Simulation summary

When an iron dopant on a silicon site (Fe_Si) in 4H-silicon carbide (4H polytype, charge -1, spin 5/2, on the hexagonal site of Si, about C3v symmetry, nucleus: C with 3 Si at 1.84 to 1.85 Å and 1 Fe at 2.01 Å, 2.01 Å from the atom with the most spin) is calculated with DD-PBE0 on HSE06 geometries, the isotropic ¹³C hyperfine coupling constant is 3.94 MHz, the axial component b of the carbon-13 hyperfine tensor (A∥ = a + 2b) is 2.54 MHz and the local spin population from Voronoi analysis is 0.146 electrons.